First-principles data

2-atom Al nanocluster on a single-layer 1T-SnS2 nanosheet, lowest heaped or upright form | r2SCAN+rVV10 | shortest Al-Al distance within the cluster 2.78 Å | shortest distance to a surface S atom 2.37 Å | net Bader charge on the cluster 1.73 e | net Hirshfeld spin moment on the cluster 0.0 μB | adhesion energy against the free cluster frozen in this shape (positive if bound) 2.74 eV